| Crystal | Symmetry | System | Functional | Defect formation energy at mid-gap under the most favorable growth conditions [eV] |
|---|---|---|---|---|
| francium lead oxide (Fr2PbO2) | P-1, #2 | fluorine on the oxygen site (F_O) | the study of a defect (r2SCAN, against HSE06's band edges, with one trapped carrier's self-interaction removed) | 0.29 |
| tin arsenide (SnAs) | C2/m, #12 | hydrogen in an interstitial position (H_i) | the study of a defect (r2SCAN+rVV10, against HSE06's band edges) | 1.33 |
| CuHgBeAlTe4 | Pc, #7 | hydrogen in an interstitial position (H_i) | the study of a defect (r2SCAN, against HSE06's band edges) | 1.61 |
| Cu2MgGeSe4 | I-4, #82 | hydrogen in an interstitial position (H_i) | the study of a defect (r2SCAN, against HSE06's band edges) | 1.64 |
| indium gallium aluminum phosphide (In4GaAl3P8) | P1, #1 | silicon on the phosphorus site (Si_P) | the study of a defect (r2SCAN+rVV10, against HSE06's band edges) | 1.01 |
| cesium copper palladium selenide (CsCuPd3Se4) | P3m1, #156 | hydrogen in an interstitial position (H_i) | the study of a defect (r2SCAN+rVV10, against HSE06's band edges) | 1.52 |
| CuHgBe2InTe5 | P21, #4 | hydrogen in an interstitial position (H_i) | the study of a defect (r2SCAN, against HSE06's band edges) | 1.75 |
| Be4CdPo3Te2 | Imm2, #44 | hydrogen in an interstitial position (H_i) | the study of a defect (r2SCAN, against HSE06's band edges) | 0.87 |
| LiGa2ZrTa3O13 | P21, #4 | hydrogen in an interstitial position (H_i) | the study of a defect (r2SCAN, against HSE06's band edges) | -0.35 |
| strontium lead fluoride (SrPbF4) | P4/mmm, #123 | yttrium on the strontium site (Y_Sr) | the study of a defect (r2SCAN+rVV10, against HSE06's band edges, with one trapped carrier's self-interaction removed) | -0.20 |
| lutetium copper sulfide (LuCuS2) | Pnma, #62 | phosphorus on the sulfur site (P_S) | the study of a defect (r2SCAN, against HSE06's band edges) | 0.95 |
| BaAg2SiTe4 | I222, #23 | hydrogen in an interstitial position (H_i) | the study of a defect (r2SCAN+rVV10, against HSE06's band edges) | 1.15 |
| phenakite-type Be2GeO4 | - | nitrogen on the oxygen site (N_O) | the study of a defect (r2SCAN, against HSE06's band edges) | 2.94 |
| Sn3I4Br2 | Fdd2, #43 | tellurium on the iodine site (Te_I) | the study of a defect (r2SCAN+rVV10, against HSE06's band edges, with one trapped carrier's self-interaction removed) | -0.08 |
| ordered Mg0.4Cd0.6Se | I-4m2, #119 | hydrogen in an interstitial position (H_i) | the study of a defect (r2SCAN+rVV10, against HSE06's band edges) | 1.59 |
| beta-BiNbO4 | - | zinc on the bismuth site (Zn_Bi) | the study of a defect (r2SCAN, against HSE06's band edges) | 0.64 |